{"compound": "CaZnTeO5", "space_group": "C2/c", "system": "neutral zinc vacancy, 32-atom cell, from the pure elements", "method": "HSE06", "remark": "doubtful: it includes the strain energy of another functional's geometry", "E_f [eV]": 7.6}
{"compound": "In2Al5As4Sb3", "space_group": "Cm", "system": "neutral arsenic-on-aluminum antisite (site 4 of 5), 42-atom cell, from the pure elements", "method": "PBEsol", "E_f [eV]": 1.7}
{"compound": "Si5C", "space_group": "P-3m1", "system": "neutral carbon vacancy, 36-atom cell, Si-rich", "method": "HSE06", "remark": "doubtful: it includes the strain energy of another functional's geometry", "E_f [eV]": 1.7}
{"compound": "V3CoNi2Si3", "space_group": "P3m1", "system": "neutral silicon-on-nickel antisite (next to 1 Si and 7 V), 36-atom cell, from the pure elements", "method": "mBEEF", "remark": "doubtful: it includes the strain energy of another functional's geometry", "E_f [eV]": -0.9}
{"compound": "SrIr2In9", "space_group": "P6/mmm", "system": "neutral Ir vacancy, 36-atom cell, from the pure elements", "method": "PBEsol", "E_f [eV]": 0.9}
{"compound": "Zr3Pd4Sb4", "space_group": "P1", "system": "neutral interstitial zirconium, 33-atom cell, from the pure elements", "method": "BEEF-vdW", "remark": "doubtful: it includes the strain energy of another functional's geometry", "E_f [eV]": -1.1}
{"compound": "TiHg2Cd", "space_group": "P4/mmm", "system": "neutral mercury-on-titanium antisite, 32-atom cell, from the pure elements", "method": "PET-OMat-S (machine-learned potential)", "E_f [eV]": 0.8}
{"compound": "Sn2Pt3SSe9", "space_group": "P3m1", "system": "neutral selenium vacancy (site 3 of 9), 45-atom cell, from the pure elements", "method": "r²SCAN+D3(BJ)", "E_f [eV]": 2.2}